Formula	System	Theory	Remark	Enthalpy minus the summed enthalpies of the isolated reactants, all at 298 K [kJ/mol]
intermediate of the gas-phase silylation Ir(MeCp)(cod) + SiH4 → Ir(SiH3)(cod) + MeCpH	singlet, whose only reacting bonds are the old Ir-C and the new Ir-Si; MeCpH: 1-methylcyclopentadiene, cod: 1,5-cyclooctadiene	ωB97M-V//ωB97X-D3(BJ)	not checked against measurements	47.1
the reactant complex of the gas-phase oxidative addition CuCl + HCl → CuHCl2	singlet	PBE0-D3(BJ)//ωB97X-D3(BJ)	not checked against measurements	-81.3
product complex of the gas-phase reaction MoF6 + Si(OH)(NH2)3 → Mo(OSi(NH2)3)F5 + HF	singlet; second reactant: a molecular model of a silanol on nitride; surface modeled: silicon nitride	r2SCAN-D4//ωB97X-D3(BJ)	not checked against measurements	-76.8
reactant complex of the gas-phase reaction HfCp2Cl2 + HOSiH2OSiH2OH → Hf(OSiH2OSiH2OH)Cp2Cl + HCl	singlet; second reactant: a molecular model of a pair of neighbouring silanols; surface modeled: silica	ωB97M-V//ωB97X-D3(BJ)	not checked against measurements	-47.6
reactant complex of the gas-phase oxidative addition Ru(CH3)Cp(CO) + HI → RuH(CH3)CpI(CO)	S = 0	PBE0-D3(BJ)//ωB97X-D3(BJ)	not checked against measurements	-78.8
reactant complex of the gas-phase abstraction Ru(PhEt)(chd) + CH3 → Ru(cyclo[C(CH2CH2)CHCHCHCHCH])(chd) + CH4	doublet; PhEt: ethylbenzene, chd: 1,3-cyclohexadiene	PBE0-D3(BJ)//ωB97X-D3(BJ)	not checked against measurements	-3.8
the reactant complex of the gas-phase abstraction Ir(EtCp)(cod) + OH → Ir(cyclo[CH2CH2CHCHCH2CHCHCH])(EtCp) + H2O	doublet; cod: 1,5-cyclooctadiene	r2SCAN-D4//ωB97X-D3(BJ)	not checked against measurements	-88.0
product adduct in the gas-phase ligand-exchange reaction of Al(CH3)3 with AlI3 to give Al(CH3)2I and Al(CH3)I2	S = 0	ωB97M-V//ωB97X-D3(BJ)	not checked against measurements	-140.9
the reactant complex of the gas-phase ligand exchange Ir(acac)(CO)2 + AlH3 → IrH(CO)2 + AlH2(acac)	singlet; acac: acetylacetonate	ωB97M-V//ωB97X-D3(BJ)	not checked against measurements	-71.6
reactant-side complex (gas-phase oxidative addition, RuCl4 + NH3 → RuH(NH2)Cl4)	S = 0	PBE0-D3(BJ)//ωB97X-D3(BJ)	not checked against measurements; a ground state's spin is unsure	-109.5
the reactant complex of the gas-phase reaction Ru(tmm)(CO)2 + SiH(OSiH3)3 → RuH(Si(OSiH3)3)(tmm)(CO)2	singlet; second reactant: a molecular model of a hydride; surface modeled: silica; tmm: trimethylenemethane	r2SCAN-D4//ωB97X-D3(BJ)	not checked against measurements	-122.5
HfCl4···SiH3NHSiH3 reactant complex leading to Hf(N(SiH3)2)Cl3 and HCl in the gas phase	singlet; second reactant: a molecular model of an imide bridge; surface modeled: silicon nitride	PBE0-D3(BJ)//ωB97X-D3(BJ)	not checked against measurements	-60.5
pre-reactive complex for gas-phase ligand exchange between RhF6 and AlCl3 to form RhClF5 and AlCl2F	quartet state	PBE0-D3(BJ)//ωB97X-D3(BJ)	not checked against measurements	-223.7
intermediate of the gas-phase ligand exchange RhCp(CO)2 + Al(CH3)3 → Rh(CH3)(CO)2 + Al(CH3)2Cp	singlet, both breaking and forming bonds present, off the reaction path	r2SCAN-D4//ωB97X-D3(BJ)	not checked against measurements	11.9
pre-reactive complex for gas-phase ligand exchange between Pt(CH2CHCH2)2 and AlCl3 to form Pt(CH2CHCH2)Cl and Al(CH2CHCH2)Cl2	S = 0	PW6B95-D3(BJ)//ωB97X-D3(BJ)	not checked against measurements	-101.3
product adduct in the gas-phase ligand-exchange reaction of WCl6 with AlI3 to give WCl5I and AlClI2	S = 0	r2SCAN-D4//ωB97X-D3(BJ)	not checked against measurements	-51.9
SiCl(CH3)3···SiH2 reactant complex on the gas-phase insertion pathway to CH3Si(CH3)2SiH2Cl	S = 0	r2SCAN-D4//ωB97X-D3(BJ)	not checked against measurements	-54.8
reactant complex of the gas-phase ligand exchange WH2Cp2 + Zn(C2H5)2 → WH(C2H5)Cp2 + ZnH(C2H5)	S = 0	PW6B95-D3(BJ)//ωB97X-D3(BJ)	not checked against measurements	-47.7
intermediate minimum on the potential energy surface for the gas-phase ligand exchange CuI + Zn(C2H5)2 → Cu(C2H5) + Zn(C2H5)I	singlet, both breaking and forming bonds present, off the reaction path	ωB97M-V//ωB97X-D3(BJ)	not checked against measurements	-111.5
reactant complex of the gas-phase protolysis Ir(C2H4)2Cp + HI → Ir(C2H4)2I + CpH	S = 0	ωB97M-V//ωB97X-D3(BJ)	not checked against measurements	-26.9
intermediate of the gas-phase silylation IrCp(CO)2 + SiH4 → Ir(SiH3)(CO)2 + CpH	singlet, Ir–C not yet broken, Ir–Si already formed, no other reacting bond present	ωB97M-V//ωB97X-D3(BJ)	not checked against measurements	20.5
reactant complex of the gas-phase reaction Mo(cyclo[CH2CHCHCHCHCHCH])(CO)2 + cyclo[NHSiH2NHSiH2] → MoH(cyclo[CH2CHCHCHCHCHCH])(cyclo[NSiH2NHSiH2])(CO)2	singlet; second reactant: a molecular model of a silazane ring of two Si; surface modeled: silicon nitride	r2SCAN-D4//ωB97X-D3(BJ)	not checked against measurements; a structure keeps a stray imaginary mode	-119.0
gas-phase encounter complex of HCl and SiH(NH2)3 leading to H2 and SiCl(NH2)3	singlet; second reactant: a molecular model of a hydride on nitride; surface modeled: silicon nitride	PBE0-D3(BJ)//ωB97X-D3(BJ)	not checked against measurements	-39.4
complex formed between AlH(CH3)2 and CH3 prior to the gas-phase abstraction yielding AlH(CH2)(CH3) and CH4	in the doublet electronic state	ωB97M-V//ωB97X-D3(BJ)	not checked against measurements	-25.0
product complex of the gas-phase silylation Ru(Me-amd)2(CO)2 + SiH4 → Ru(Me-amd)(SiH3)(CO)2 + HMe-amd	singlet; HMe-amd: N,N'-dimethylacetamidine, Me-amd: N,N'-dimethylacetamidinate	PW6B95-D3(BJ)//ωB97X-D3(BJ)	not checked against measurements	-89.9
Al(CH3)3···Si(NH2)4 reactant complex leading to Al(NHSi(NH2)3)(CH3)2 and CH4 in the gas phase	singlet; second reactant: a molecular model of an amino group; surface modeled: silicon nitride	ωB97M-V//ωB97X-D3(BJ)	not checked against measurements	-104.4
reactant-side complex (gas-phase oxidative addition, MoCl4 + SiH4 → MoH(SiH3)Cl4)	triplet state	PW6B95-D3(BJ)//ωB97X-D3(BJ)	not checked against measurements	-9.5
reactant complex of the gas-phase oxygen transfer MoI4 + N2O → MoOI4 + N2	triplet state	ωB97M-V//ωB97X-D3(BJ)	not checked against measurements	-8.1
reactant-complex minimum along the gas-phase reaction coordinate for CH3CH2SH + Si(O)(OSiH3)2 → Si(OH)(OSiH3)2(SCH2CH3)	singlet; second reactant: a molecular model of a silanone, which is an Si=O; surface modeled: silica	ωB97M-V//ωB97X-D3(BJ)	not checked against measurements	-83.9
an intermediate of the gas-phase ligand exchange RhCl(PF3)2 + AlI3 → RhI(PF3)2 + AlClI2	singlet, with both the old and the new bonds	PBE0-D3(BJ)//ωB97X-D3(BJ)	not checked against measurements	-202.6
product complex of the gas-phase silylation Ir(MeCp)(cod) + SiH4 → Ir(SiH3)(cod) + MeCpH	singlet; MeCpH: 1-methylcyclopentadiene, cod: 1,5-cyclooctadiene	PBE0-D3(BJ)//ωB97X-D3(BJ)	not checked against measurements	-23.3
the reactant complex of the gas-phase oxidative addition CuCp + NH3 → CuH(NH2)Cp	singlet	ωB97M-V//ωB97X-D3(BJ)	not checked against measurements	-129.8